Computed values

Crystal	Symmetry	System	Method	Spin density integrated over the atom's Voronoi cell [electrons]
diamond cubic Si	Fd-3m	C on Si's site next to Sb on Si's site, charge 0, spin 1/2, about C3v symmetry, nucleus: Si with 3 Si at 2.34 Å and 1 Sb at 2.57 Å, 4.32 Å from the atom with the most spin, mean of 3 alike	r2SCAN on HSE06 geometries	0.047